Within DFT (PBE), CsCl-type MnV(110) surface (d_slab = 12.1 Å) (remark: doubtful) is found to have a mean density of states in a window of roughly ±0.2 eV centred on E_F of 0.801 states/eV per atom.

Au2CuSn3 (space group P-3m1) was studied in optB88-vdW, where its mean density of states in a window of roughly ±0.4 eV centred on E_F equals 0.341 states/eV per atom.

Within DFT (PBEsol), the (001) surface of OsO2 (space group P42/mnm) (6.4 Å film) is found to have a work function of 4.17 eV.

CrB-type CaSi(100) surface (space group Cmcm, orthorhombic) (d_slab = 4.5 Å) was studied in DFT (PBEsol), where its avg. NN distance r_NN equals 2.646 angstrom, its slab thickness d between the centres of the outermost atoms equals 2.814 angstrom and its closest atom–atom distance equals 2.356 angstrom.